HfSnSe4 (P-3m1), +0.8% biaxial strain in the (0001) plane; PBE+D3(BJ) (remark: doubtful: the gap is so narrow that the bands may be inverted); electron effective mass m*: 0.37 m₀
hexagonal TiSiC₂ (P6₃mc, #186); PBEsol; electron effective mass m*: 0.35 m₀
monoclinic MgSnSi₂O₇ (C2, #5); PBE; electron effective mass m*: 0.45 m₀
cubic SrSnO3 (Pm-3m), at 8 GPa; WC; electron effective mass m*: 0.19 m₀
Sr2BiNbO6 (Amm2); r²SCAN+rVV10; electron effective mass m*: 0.83 m₀
BaSrHf2O6 (P4/mmm), -1% uniaxial strain along [110]; GLLB-SC; electron effective mass m*: 0.55 m₀
rhombohedral Li₂NbBiO₆ (R3̄, #148), [0001] axis strained uniaxially by +3%; PBEsol; electron effective mass m*: 0.74 m₀
orthorhombic BaSrTi₂O₆ (Amm2, #38), strained +1.2% in shear between [010] and [001]; PBE; electron effective mass m*: 0.77 m₀